First-principles data

We ran AFQMC on KHBr2 in R-3m and found that its energy of cohesion is 2.568 eV/atom. When Sr2SI2 in R-3m is calculated with AFQMC, the energy of cohesion is 3.969 eV/atom. We ran AFQMC on AsSBr in P-1 and found that its energy of cohesion is 2.727 eV/atom. When high quartz (silicon(IV) oxide) is calculated with AFQMC, the energy of cohesion is 6.454 eV/atom. Experiment gives it a cohesive energy of 1859 kJ/mol, or 6.422 eV per atom (β-quartz, 873 K, enthalpy of atomisation from thermochemical data). We ran AFQMC on CBrN in R3m, #160 and found that its energy of cohesion is 4.099 eV/atom. When Ca3N2 in P-3m1 is calculated with AFQMC, the energy of cohesion is 3.764 eV/atom. When Ca2ZnO3 in Immm is calculated with AFQMC, the energy of cohesion is 4.836 eV/atom. We ran AFQMC on ordered In0.5Al0.5N in P-3m1, #164 and found that its energy of cohesion is 4.471 eV/atom. We ran AFQMC on RbHSe (rubidium hydroselenide) in P21/m, #11 and found that its energy of cohesion is 2.764 eV/atom. We ran AFQMC on BiAsS4 in I-4 and found that its energy of cohesion is 2.983 eV/atom. We ran AFQMC on RbIF in I4/mmm, #139 and found that its energy of cohesion is 2.945 eV/atom. When BaSrSbI in R3m, #160 is calculated with AFQMC, the energy of cohesion is 3.530 eV/atom. When SbSeCl in Pm, #6 is calculated with AFQMC, the energy of cohesion is 2.652 eV/atom. We ran AFQMC on Ca2HFBr2 in P-4m2, #115 and found that its energy of cohesion is 4.026 eV/atom. When SnSSe in Ima2, #46 (Ima2 chemical order, 71% hetero-pairs) is calculated with AFQMC, the energy of cohesion is 3.365 eV/atom. We ran AFQMC on GeH2I2 in C2/m and found that its energy of cohesion is 2.470 eV/atom. We ran AFQMC on SnS (stannous sulfide) in P21/m, #11 and found that its energy of cohesion is 3.721 eV/atom. In the lab, SnS (Pnma) shows a cohesive energy of 682 kJ/mol (heats of formation). We ran AFQMC on tetragonal CHN and found that its energy of cohesion is 4.651 eV/atom. When AsSeF in P21, #4 is calculated with AFQMC, the energy of cohesion is 3.102 eV/atom. When Sr2AsBr in R-3m, #166 is calculated with AFQMC, the energy of cohesion is 3.700 eV/atom. When Ca2SeF2 in P-3m1, #164 is calculated with AFQMC, the energy of cohesion is 4.971 eV/atom. When COS (carbonyl sulphide) in R3m, #160 is calculated with AFQMC, the energy of cohesion is 4.947 eV/atom. When Ca2SF2 in P-3m1, #164 is calculated with AFQMC, the energy of cohesion is 5.144 eV/atom. We ran AFQMC on ordered Ca0.5Sr0.5S0.5Te0.5 in R3m, #160 and found that its energy of cohesion is 4.371 eV/atom.